Calculated properties

Task: estimate the HSE06 result for O_i in a-In-Ga-Zn-O (In:Ga:Zn = 2:1:2) (Fermi energy at the conduction band edge, ½O2 reference, site relaxing to an O–O peroxide dimer in the 0 charge state, with Zn at 2.00 Å and In at 2.14 Å on one end, Zn at 1.93 Å and In at 2.27 Å on the other) (remark: a learned potential made the glass; not checked against measurements, and a related check on crystals missed; a single hole may be bound too weakly; one site in one model).
Answer: formation energy at charge -1 0.74 eV

Task: estimate the r2SCAN result for an O atom (bonded to 1 In, 1 Ga and 1 Zn at 1.85 to 2.12 Å) in a-InGaZnO4 at a low density of 5.24 g/cm³ (defect-free, melt-quenched sample 5) (remark: such values missed their lab check; a learned potential made the glass).
Answer: ¹⁷O quadrupole coupling C_Q (eQV_zz/h) 5.49 MHz and ηQ 0.30

Task: estimate the PBEsol on HSE06 geometries result for Ga on Si's site in beta-Si3N4 (P63/m) (charge 0, spin 1/2, about Cs symmetry, nucleus: Si with 4 N at 1.72 to 1.74 Å, 4.22 Å from the atom with the most spin, mean of 2 alike) (remark: the isotropic part lacks core polarization).
Answer: ²⁹Si a_iso 1.74 MHz and anisotropic ²⁹Si hyperfine constant b (A∥ = a + 2b) -0.11 MHz

Task: estimate the r2SCAN+rVV10//rev-vdW-DF2 result for the decomposition of CH3OH* to CH2OH* + H* on the (110) surface of molybdenum precovered with ethylbenzene at 1.7 molecules per square nanometer (1.75 nm² cell, PhEt: ethylbenzene) (remark: the same calculation in rev-vdW-DF2 missed its lab check on clean surfaces' barriers; the search may have missed a lower arrangement of the layer; any barrier to entering the layer is left out).
Answer: transition-state energy relative to the gas-phase reactant -0.08 eV

Q: What does HISS give for interstitial oxygen in amorphous indium gallium oxide (In:Ga = 1:2) (site geometry at q = 0: peroxide, O(1)–Ga 1.91, 1.94 Å, O(2)–Ga 1.99, 2.03 Å, EF = EC, ½O2 reference) (remark: a learned potential made the glass; not checked against measurements, and a related check on crystals missed; one site in one model)?
A: The formation energy at charge 0 is 1.01 eV and the formation energy at charge -2 is -1.79 eV.

Q: What does ωB97M-V//ωB97X-D3(BJ) give for the gas-phase dissociation InMe2Br⁺ → InMeBr + CH3⁺ (remark: not checked against measurements)?
A: The dissociation energy at 0 K is 3.55 eV.

Task: estimate the HSE06-D3(BJ)//r2SCAN+rVV10 result for the reaction O-Hf(MeCp)2(OMe)* → O-HfH(MeCp)2* + H2C=O (β-hydride elimination; following O-H* + Hf(MeCp)2Me(OMe) → O-Hf(MeCp)2(OMe)* + CH4; the grafted Hf is bonded to one O of the surface) on α-cristobalite SiO2(101) with 4.9 single silanols per nm² (1.63 nm² cell) (remark: not checked against measurements; a lower path may exist).
Answer: E_act 2.76 eV and reverse barrier from the adsorbed products 0.48 eV

Task: estimate the r2SCAN+rVV10 result for the reaction Hf* + NbCl5(g) → [1 Nb in Hf's place, with 1 Cl adsorbed]* + HfCl4(g) at a top Hf atom (originally bonded to 5 O) on bare amorphous HfO2 (1.19 nm² cell) (remark: not checked against measurements; one patch of a glass that a learned potential made).
Answer: ΔE of the conversion reaction -1.27 eV